Calculated properties

At the DFT-r2SCAN level, the (011̄2) facet of rhombohedral PaBiO₄ (R3̄m, No. 166) shows a VBM depth below vacuum of 6.36 eV. According to DFT-r2SCAN, the (010) facet of orthorhombic NiRb₂As₂ (Cmcm, No. 63) (non-spin-polarized) has a VBM depth below vacuum of 1.20 eV. According to DFT-r2SCAN, the (0001) facet of rhombohedral Ca₂NF (R3̄m, No. 166) has a VBM depth below vacuum of 3.55 eV. At the DFT-r2SCAN level, the (0001) surface of NaLiAlGe (P-3m1) shows a VBM depth below vacuum of 2.32 eV. According to DFT-r2SCAN, the (001) facet of monoclinic TcTi₂O₆ (P2/m, No. 10) has a VBM depth below vacuum of 6.34 eV. According to DFT-r2SCAN, the (110) surface of Ba2AgScO4 (P4/mmm) has a VBM depth below vacuum of 4.91 eV. At the DFT-r2SCAN level, the (0001) surface of Mn3PdF8 (R-3) shows a VBM depth below vacuum of 6.07 eV. At the DFT-r2SCAN level, the (102) facet of tetragonal ordered Mg₀.₂₅Cd₀.₇₅S (I4̄2m, No. 121) shows a VBM depth below vacuum of 6.37 eV. According to r2SCAN+rVV10, the (112) surface of Lu3RhO6 (P21/c) has a VBM depth below vacuum of 4.80 eV. At the DFT-r2SCAN level, the (0001) facet of hexagonal Re₃La₂O₉ (P6₃/m, No. 176) shows a VBM depth below vacuum of 4.11 eV. According to DFT-r2SCAN, the (102) facet of monoclinic CuYS₂ (P2₁/c, No. 14) has a VBM depth below vacuum of 4.79 eV. At the r2SCAN+rVV10 level, the (001) surface of Cs2MgTe2 (P-4m2) shows a VBM depth below vacuum of 2.27 eV.